First-principles data

r²SCAN run on orthorhombic Ba4CN4 (No. 62), Li interstitial (Li_i) (remark: may include the filling of a band) finished: insertion voltage V_ins (one Li atom added) = -1.09 V